Simulation summary

YAgGa (space group C2/m); r2SCAN meta-GGA; 4d-projected electron count per Y site in the occupied bands 2.0; occupied Y 4d band centre relative to E_F -2.14 eV; 4d-projected electron count per Ag site in the occupied bands 9.7; occupied Ag 4d band centre relative to E_F -5.24 eV; 4s-projected electron count per Ga site in the occupied bands 1.2; occupied Ga 4s band centre relative to E_F -6.59 eV
Sc3Co2Si4 (space group C2/m); r2SCAN meta-GGA; ρλ product along the least favorable axis 36.6 ×10⁻¹⁶ Ω m²
Li2PoBr6 (space group P-31m); r2SCAN+rVV10 shifted to the HSE06 gap; n(0) 2.25; high-frequency dielectric constant 5.08; n(589 nm) 2.42; long-wavelength refractive-index anisotropy 0.069; Δn(589 nm) 0.085; Abbe number V_d 9.4
Ra2HfS4 (space group I4/mmm); r2SCAN+rVV10; 5d-projected electron count per Hf site in the occupied bands 2.7; 3p-projected electron count per S site in the occupied bands 5.1; barycentre of the filled part of the S 3p band referenced to the valence band edge E_v -1.67 eV
ZrNI (zirconium nitride iodide) (space group R-3m); r2SCAN shifted to the HSE06 gap+SOC; computed optical absorption onset relative to E_g 1.45 eV; absorption threshold for vertical transitions at α = 10 μm⁻¹ 3.16 eV; linear absorption coefficient (direct transitions, 589 nm) 0.00 per μm; ideal solar conversion efficiency of a 0.5 micron thick PV cell without phonon-assisted absorption 4.1 %
La3Ni4Sn2 (space group C2/m); r2SCAN meta-GGA; elastic shear modulus 23.1 GPa; Young's modulus 63.3 GPa; Poisson ratio 0.37; ρ 7.63 g/cm3; bulk modulus of elasticity 80.6 GPa; Ranganathan–Ostoja-Starzewski anisotropy index 1.7
Ca2GaGeAs (space group P21/m); r2SCAN+rVV10; interband transition threshold 0.87 eV; total solar absorptance of an opaque surface 59 %; VLT (10 nm film) 33 %; width of the hyperbolic region 0.00 eV; mean interband ε″ (800–2500 nm) 6.1
C16H16N4O (space group P-1); r2SCAN+rVV10 shifted to the HSE06 gap; n (λ = 589 nm, E at 9° to b) 1.65; real part of the refractive index at 589 nm with the electric field 32° off the a axis 1.85; refractive index (589 nm, 30° from c) 2.35
ScPSe2S2 (space group P-1); r2SCAN+rVV10 shifted to the HSE06 gap; n(0) 2.52; high-frequency dielectric constant 6.36; n(589 nm) 2.71; long-wavelength refractive-index anisotropy 0.272; Δn(589 nm) 0.366; absorption threshold for vertical transitions at α = 1 μm⁻¹ 2.52 eV
C13H13F3O2 (space group P-1); r2SCAN+rVV10; electron effective mass m_e* at 19° from a 14 m_e; m_e* at 4° from [1−10] 39 m_e
Rb2NaHgF6 (space group I4/mmm); HSE06 hybrid DFT; computed energy gap 1.32 eV
MoSbO5 (space group P21/c); HSE06 hybrid DFT; largest sphere-integrated Mo moment magnitude 0.47 μB